crystal; space group; system; theory; work function [eV]
(0 1 1) Mo2Ir3B5 surface; Imm2; top layer B, then Ir, B and B; r²SCAN; 5.38